Calculated properties

| compound | case | theory | remark | metastable ε(0/-1) − E_v [eV] |
|---|---|---|---|---|
| m-hafnia | barium–carbon defect pair (Ba_{Hf}–C_{O}) | r²SCAN | Ba_Hf–C_O(-1) is lower with its parts further apart | 2.41 |